First-principles data

trigonal calcium vanadium oxide Ca$_2$VO$_3$ (P$\bar{3}$m1); r2SCAN+U; vibrational free energy F$_{vib}$ at T = 50 K 59 meV/atom; vibrational free energy F$_{vib}$ at T = 100 K 58 meV/atom; vibrational free energy F$_{vib}$ at T = 200 K 51 meV/atom; vibrational free energy F$_{vib}$ at T = 298 K 36 meV/atom; vibrational free energy F$_{vib}$ at T = 600 K -48 meV/atom; vibrational free energy F$_{vib}$ at T = 1000 K -216 meV/atom